Calculated properties

Within ωB97M-V/SMD//B3LYP-D4 with no outer waters, the ligand-exchange equilibrium [Sb(OH)3] + C5H8O2 ⇌ [Sb(C5H7O2)(OH)2] + H2O in water (ligand, in any protonation state: acetylacetonate) (remark: not checked against measurements, and ωB97M-V/SMD's mean absolute error on binding constants is 8.1 log units) is found to have a log_10 K (25 °C) of -3.4 and a ΔG°_rxn(25 °C) of 19.5 kJ/mol.
the solution-phase exchange [TeO(HO2)2(OH)3]⁻ + H2O2 ⇄ [TeO(HO2)3(OH)2]⁻ + H2O (solvent: water) (ligand, in any protonation state: peroxide) was studied in r2SCAN-D4/SMD//B3LYP-D4 with 12 explicit outer waters (remark: not checked against measurements, and ωB97M-V/SMD's mean absolute error on binding constants is 1.8 log units), where its log_10 K (25 °C) equals -3.8.
the aqueous equilibrium [SbF5(OH)]⁻ + HF ⇌ [SbF6]⁻ + H2O was studied in r2SCAN-D4/SMD//B3LYP-D4 with 12 explicit outer waters (remark: not checked against measurements, and ωB97M-V/SMD's mean absolute error on binding constants is 1.8 log units), where its log_10 K (25 °C) equals -3.5.
Within ωB97M-V/C-PCM//B3LYP-D4 with no outer waters, the aqueous equilibrium [TaO(OH)3(H2O)2] + C2H5NO2 ⇌ [Ta(C2H4NO2)(OH)4] + 2 H2O (ligand, in any protonation state: acetohydroxamate) (remark: not checked against measurements, and ωB97M-V/SMD's mean absolute error on binding constants is 8.1 log units) is found to have a log_10 K (25 °C) of 11.7.
Within r2SCAN-D4/SMD//B3LYP-D4 with no outer waters, the ligand-exchange equilibrium [MoO2(C2H4NO2)(OH)(H2O)] + C2H5NO2 ⇌ [MoO2(C2H4NO2)(C2H5NO2)(OH)] + H2O in water (ligand, in any protonation state: glycinate) (remark: not checked against measurements, and ωB97M-V/SMD's mean absolute error on binding constants is 8.1 log units) is found to have a log_10 K (25 °C) of 4.6.
the reaction [Sn(OH)4(H2O)2] + C3H4O4 ⇌ [Sn(C3H2O4)(OH)2(H2O)2] + 2 H2O in aqueous solution (ligand, in any protonation state: malonate) was studied in PBE0-D3(BJ)/SMD//B3LYP-D4 with no outer waters (remark: not checked against measurements, and ωB97M-V/SMD's mean absolute error on binding constants is 8.1 log units), where its log_10 K (25 °C) equals 6.5.
the substitution of HF for H2O in aqueous [ZrF(OH)(H2O)6]²⁺ to form [ZrF2(H2O)6]²⁺ was studied in ωB97M-V/SMD//B3LYP-D4 with 12 explicit outer waters plus a DLPNO-CCSD(T) correction found without them (remark: not checked against measurements, and ωB97M-V/SMD's mean absolute error on binding constants is 1.8 log units), where its log_10 K (25 °C) equals 8.2.
the aqueous equilibrium [MoO3(OH)]⁻ + C2H4O3 ⇌ [MoO2(C2H2O3)(OH)(H2O)]⁻ (ligand, in any protonation state: glycolate) was studied in LC-ωPBE-D3(BJ)/SMD//B3LYP-D4 with no outer waters (remark: not checked against measurements, and ωB97M-V/SMD's mean absolute error on binding constants is 8.1 log units), where its log_10 K (25 °C) equals 1.5.
Within r2SCAN-D4/SMD//B3LYP-D4 with no outer waters, the ligand-exchange equilibrium [Sb(OH)3] + C6H6O2 ⇌ [Sb(C6H4O2)(OH)(H2O)] + H2O in water (ligand, in any protonation state: catecholate) (remark: not checked against measurements, and ωB97M-V/SMD's mean absolute error on binding constants is 8.1 log units) is found to have a log_10 K (25 °C) of 1.6.
the aqueous equilibrium [SnCl3(OH)(H2O)2] + Cl⁻ + H⁺ ⇌ [SnCl4(H2O)2] + H2O was studied in r2SCAN-D4/SMD//B3LYP-D4 with 12 explicit outer waters (remark: not checked against measurements, and ωB97M-V/SMD's mean absolute error on binding constants is 1.8 log units), where its log_10 K (25 °C) equals -1.2.
the reaction [MoOF4(HF)] + HF ⇌ [MoF6(H2O)] in aqueous solution was studied in ωB97M-V/C-PCM//B3LYP-D4 with no outer waters (remark: not checked against measurements, and ωB97M-V/SMD's mean absolute error on binding constants is 8.1 log units), where its log_10 K (25 °C) equals -18.2.
Within PBE0-D3(BJ)/SMD//B3LYP-D4 with 12 explicit outer waters, the solution-phase exchange [Sb(HO2)2(OH)4]⁻ + H2O2 ⇄ [Sb(HO2)3(OH)3]⁻ + H2O (solvent: water) (ligand, in any protonation state: peroxide) (remark: not checked against measurements, and ωB97M-V/SMD's mean absolute error on binding constants is 1.8 log units) is found to have a log_10 K (25 °C) of -1.7.
the ligand-exchange equilibrium [NbOF2(OH)(H2O)2] + HF ⇌ [NbOF3(H2O)2] + H2O in water was studied in ωB97M-V/SMD//B3LYP-D4 with 12 explicit outer waters plus a DLPNO-CCSD(T) correction found without them (remark: not checked against measurements, and ωB97M-V/SMD's mean absolute error on binding constants is 1.8 log units), where its log_10 K (25 °C) equals 2.8.
the reaction of [SnCl(OH)3(H2O)2] with H⁺ and Cl⁻ in water to give [SnCl2(OH)2(H2O)2] and H2O was studied in ωB97M-V/SMD//B3LYP-D4 with no outer waters and a literature proton hydration energy (remark: not checked against measurements, and ωB97M-V/SMD's mean absolute error on binding constants is 8.1 log units), where its log_10 K (25 °C) equals 7.1 and its ΔG°_rxn(25 °C) equals -40.8 kJ/mol.
Within r2SCAN-D4/SMD//B3LYP-D4 with 12 explicit outer waters, the solution-phase exchange [BF2(OH)2]⁻ + HF ⇄ [BF3(OH)]⁻ + H2O (solvent: water) (remark: not checked against measurements, and ωB97M-V/SMD's mean absolute error on binding constants is 1.8 log units) is found to have a log_10 K (25 °C) of 2.5.
the reaction of [Hf(OH)2(H2O)6]²⁺ with C2H4O2 in water to give [Hf(C2H3O2)(OH)(H2O)4]²⁺ and 3 H2O (ligand, in any protonation state: acetate) was studied in ωB97M-V/SMD//B3LYP-D4 with 12 explicit outer waters plus a DLPNO-CCSD(T) correction found without them (remark: not checked against measurements, and ωB97M-V/SMD's mean absolute error on binding constants is 1.8 log units), where its log_10 K (25 °C) equals 5.9.
the aqueous equilibrium [Hf(OH)2(H2O)6]²⁺ + C2H2O4 ⇌ [Hf(C2O4)(H2O)6]²⁺ + 2 H2O (ligand, in any protonation state: oxalate) was studied in ωB97M-V/SMD//B3LYP-D4 with no outer waters (remark: not checked against measurements, and ωB97M-V/SMD's mean absolute error on binding constants is 8.1 log units), where its log_10 K (25 °C) equals 12.0 and its ΔG°_rxn(25 °C) equals -68.3 kJ/mol.
Within DLPNO-CCSD(T)/CBS//B3LYP-D4 plus ωB97M-V/SMD solvation with no outer waters, the aqueous equilibrium [Ge(OH)5]⁻ + C6H6O2 ⇌ [Ge(C6H4O2)(OH)3]⁻ + 2 H2O (ligand, in any protonation state: catecholate) (remark: not checked against measurements, and ωB97M-V/SMD's mean absolute error on binding constants is 8.1 log units) is found to have a log_10 K (25 °C) of 9.5.
the ligand-exchange equilibrium [MoF3(OH)(H2O)2] + HF ⇌ [MoF4(H2O)2] + H2O in water was studied in ωB97M-V/C-PCM//B3LYP-D4 with no outer waters (remark: not checked against measurements, and ωB97M-V/SMD's mean absolute error on binding constants is 8.1 log units; a structure keeps a stray imaginary mode), where its log_10 K (25 °C) equals 2.9.
the aqueous equilibrium [MoO3(OH)]⁻ + C3H6O3 ⇌ [MoO2(C3H4O3)(OH)(H2O)]⁻ (ligand, in any protonation state: L-lactate) was studied in ωB97M-V/SMD//B3LYP-D4 with 12 explicit outer waters (remark: not checked against measurements, and ωB97M-V/SMD's mean absolute error on binding constants is 1.8 log units), where its log_10 K (25 °C) equals 3.1 and its ΔG°_rxn(25 °C) equals -17.8 kJ/mol.
the aqueous equilibrium [B(OH)3] + H3PO4 ⇌ [B(H2PO4)(OH)2] + H2O (ligand, in any protonation state: phosphate) was studied in r2SCAN-D4/SMD//B3LYP-D4 with no outer waters (remark: not checked against measurements, and ωB97M-V/SMD's mean absolute error on binding constants is 8.1 log units), where its log_10 K (25 °C) equals -2.6.
Within ωB97M-V/SMD//B3LYP-D4 with no outer waters, the ligand-exchange equilibrium [Si(H3SiO4)(OH)3] + H4SiO4 ⇌ [Si(H3SiO4)2(OH)2] + H2O in water (ligand, in any protonation state: silicate) (remark: not checked against measurements, and ωB97M-V/SMD's mean absolute error on binding constants is 8.1 log units) is found to have a log_10 K (25 °C) of 1.1 and a ΔG°_rxn(25 °C) of -6.1 kJ/mol.
the ligand-exchange equilibrium [TaO(OH)3(H2O)2] + HNO2 ⇌ [Ta(NO2)(OH)4(H2O)] + H2O in water (ligand, in any protonation state: nitrite) was studied in r2SCAN-D4/SMD//B3LYP-D4 with 12 explicit outer waters (remark: not checked against measurements, and ωB97M-V/SMD's mean absolute error on binding constants is 1.8 log units), where its log_10 K (25 °C) equals 3.2.
Within r2SCAN-D4/SMD//B3LYP-D4 with no outer waters, the reaction of [Hf(OH)2(H2O)6]²⁺ with C3H4O4 in water to give [Hf(C3H2O4)(H2O)6]²⁺ and 2 H2O (ligand, in any protonation state: malonate) (remark: not checked against measurements, and ωB97M-V/SMD's mean absolute error on binding constants is 8.1 log units) is found to have a log_10 K (25 °C) of 6.1.